First-principles data

Formula, Space group, Theory, Compression modulus [GPa]
indium gallium aluminum nitride (InGa3Al2N6), R3, PET-OMAD-S (machine-learned potential), 175
lead aluminum hafnium oxide (PbAl2HfO6), P4/mmm, MACE-MPA-0+D3(BJ) (machine-learned potential), 178